Simulation summary

Ge-I, Cr_{i}, charge state +1, 5 unpaired electrons by GGA-PBEsol (remark: the host's gap nearly or wholly closes in this functional; rough, as an atom is too loosely held to be harmonic; sensitive to a small gap between the defect's levels) → on-site force constant of Cr (in any direction) 3.1 eV/Å²